Simulation summary

Crystal  Space group  System  Theory  Result
HfTi2Sb  -  (001)-oriented film, roughly 8 angstroms thick, using the ordered phase's crystallographic axes, outermost titanium atoms replaced by niobium  PBEsol  avg. NN distance rNN 2.782 Å; geometric thickness (center to center of the outermost atoms) 6.603 Å; nearest-neighbour separation between a substitutional atom and the host film 2.638 Å
MoRuNi  -  (010)-oriented film, roughly 8 angstroms thick, using the ordered phase's crystallographic axes, outermost nickel atoms replaced by copper  PBEsol  avg. NN distance rNN 2.542 Å; geometric thickness (center to center of the outermost atoms) 6.508 Å; nearest-neighbour separation between a substitutional atom and the host film 2.609 Å
(110) B2CS surface  I-42d  7.3 Å thin film  HSE06  avg. NN distance rNN 1.636 Å; slab thickness d between the centres of the outermost atoms 6.238 Å; min. internuclear distance 1.459 Å
(10-10) Pb2CdSe3 surface  P-3m1  10.9 Å thin film  HSE06  avg. NN distance rNN 2.805 Å; slab thickness d between the centres of the outermost atoms 9.613 Å; min. internuclear distance 2.663 Å
SnZrBr6  C2/m  two-dimensional structure, number of layers: 2  HSE06+D3  avg. NN distance rNN 2.664 Å; geometric thickness (center to center of the outermost atoms) 9.751 Å; average spacing between neighboring layers 6.015 Å
(110) Zr5Zn surface  P4/mmm  8.9 Å thin film  r2SCAN  avg. NN distance rNN 2.959 Å; slab thickness d between the centres of the outermost atoms 6.981 Å; min. internuclear distance 2.849 Å
Au3In  -  (001)-oriented film, ~10 Å thick, outermost In replaced by Sn  PBEsol  avg. NN distance rNN 2.825 Å; geometric thickness (center to center of the outermost atoms) 8.300 Å; nearest-neighbour separation between a substitutional atom and the host film 2.846 Å
(100) SrCoNiP2 surface  I-4m2  5.7 Å thin film  PBEsol  avg. NN distance rNN 2.349 Å; slab thickness d between the centres of the outermost atoms 4.443 Å; min. internuclear distance 2.097 Å
RuPtNi3Al5  P4mm  (110) surface, 8.4 Å film  r2SCAN  avg. NN distance rNN 2.466 Å; slab thickness d between the centres of the outermost atoms 6.508 Å; min. internuclear distance 2.369 Å
(10-10) Mg3Y3RhPd2 surface  P-62m  6.3 Å thin film  r2SCAN  avg. NN distance rNN 2.769 Å; slab thickness d between the centres of the outermost atoms 4.853 Å; min. internuclear distance 2.650 Å
(11-20) MgLaCuP2 surface  P3m1  6.2 Å thin film  HSE06  avg. NN distance rNN 2.521 Å; slab thickness d between the centres of the outermost atoms 4.270 Å; min. internuclear distance 2.389 Å
(100) Pd5Au surface  C2/m  4.5 Å thin film  r2SCAN  avg. NN distance rNN 2.767 Å; slab thickness d between the centres of the outermost atoms 2.504 Å; min. internuclear distance 2.753 Å
(10-10) Ti6SnSb2 surface  P-62m  18.6 Å thin film  r2SCAN  avg. NN distance rNN 2.750 Å; slab thickness d between the centres of the outermost atoms 16.84 Å; min. internuclear distance 2.652 Å
(010) Sn5GeSe6 surface  C2/m  6.2 Å thin film  r2SCAN  avg. NN distance rNN 2.865 Å; slab thickness d between the centres of the outermost atoms 4.023 Å; min. internuclear distance 2.801 Å
(110) MgRuNiGa surface  F-43m  6.3 Å thin film  r2SCAN  avg. NN distance rNN 2.511 Å; slab thickness d between the centres of the outermost atoms 4.873 Å; min. internuclear distance 2.412 Å
Hf2SnS5Se  Cm  two-dimensional structure, 1-layer  r2SCAN+D3(BJ)  avg. NN distance rNN 2.549 Å; geometric thickness (center to center of the outermost atoms) 3.212 Å; a-axis length 3.663 Å; unit-cell parameter b 19.12 Å
(001) CaIrP surface  P213  9.2 Å thin film  r2SCAN  avg. NN distance rNN 2.463 Å; slab thickness d between the centres of the outermost atoms 8.271 Å; min. internuclear distance 2.204 Å
MgSc3Ir2  P4/mmm  (110) surface, 6.6 Å film  r2SCAN  avg. NN distance rNN 2.738 Å; slab thickness d between the centres of the outermost atoms 4.762 Å; min. internuclear distance 2.629 Å
Zr2Ni3CuGa2  P3m1  (11-20) surface, 8.2 Å film  r2SCAN  avg. NN distance rNN 2.459 Å; slab thickness d between the centres of the outermost atoms 6.264 Å; min. internuclear distance 2.352 Å
(110) Sc3PdNi2 surface  P4/mmm  6.7 Å thin film  r2SCAN  avg. NN distance rNN 2.650 Å; slab thickness d between the centres of the outermost atoms 4.584 Å; min. internuclear distance 2.507 Å
(010) Sc2GaTe surface  Cmcm  11.0 Å thin film  r2SCAN  avg. NN distance rNN 2.796 Å; slab thickness d between the centres of the outermost atoms 8.740 Å
(0001) Zr6Ti12O surface  R-3m  9.6 Å thin film  r2SCAN  avg. NN distance rNN 2.554 Å; slab thickness d between the centres of the outermost atoms 7.199 Å; min. internuclear distance 2.039 Å
LaCu2P2  I4/mmm  (100) surface, 11.6 Å film  r2SCAN  avg. NN distance rNN 2.423 Å; slab thickness d between the centres of the outermost atoms 9.897 Å; min. internuclear distance 2.212 Å
(010) Sn2Ge3Te5 surface  Cm  8.5 Å thin film  PBEsol  avg. NN distance rNN 2.818 Å; slab thickness d between the centres of the outermost atoms 6.678 Å; min. internuclear distance 2.767 Å
(11-20) HfZrAsP surface  R3m  3.7 Å thin film  r2SCAN  avg. NN distance rNN 2.499 Å; slab thickness d between the centres of the outermost atoms 2.620 Å; min. internuclear distance 2.452 Å
(100) Mg2ZrRh surface  I4/mmm  4.3 Å thin film  r2SCAN  avg. NN distance rNN 2.691 Å; slab thickness d between the centres of the outermost atoms 2.850 Å; min. internuclear distance 2.504 Å
(100) Y4ScS4 surface  I4/m  8.4 Å thin film  r2SCAN  avg. NN distance rNN 2.608 Å; slab thickness d between the centres of the outermost atoms 8.002 Å; min. internuclear distance 2.445 Å
(10-10) NaICl2 surface  P63/mmc  3.8 Å thin film  HSE06  avg. NN distance rNN 2.613 Å; slab thickness d between the centres of the outermost atoms 2.128 Å; min. internuclear distance 2.553 Å
(0001) V3N2 surface  R-3c  4.7 Å thin film  r2SCAN  avg. NN distance rNN 1.866 Å; slab thickness d between the centres of the outermost atoms 4.097 Å; min. internuclear distance 1.842 Å
(100) Ca2MgRh2 surface  P4/mbm  10.4 Å thin film  r2SCAN  avg. NN distance rNN 2.710 Å; slab thickness d between the centres of the outermost atoms 9.578 Å; min. internuclear distance 2.521 Å
(11-20) YAlCO surface  P63mc  5.1 Å thin film  HSE06  avg. NN distance rNN 1.934 Å; slab thickness d between the centres of the outermost atoms 3.453 Å; min. internuclear distance 1.728 Å
(100) Sr3Au2In7 surface  C2/m  5.0 Å thin film  r2SCAN  avg. NN distance rNN 2.971 Å; slab thickness d between the centres of the outermost atoms 3.406 Å; min. internuclear distance 2.733 Å